DFT results

At the r2SCAN level, Ba$_{2}$ZnH$_{6}$ (P$\bar{3}$m1) (remark: without LO-TO splitting) shows a maximum zone-center phonon frequency (no LO-TO splitting) of 1226 cm⁻¹.
According to SOGGA11-X, InAl$_{2}$P$_{2}$Sb (Cm) (-1.2% uniaxial strain parallel to [100]) has a calculated bandgap of 3.39 eV.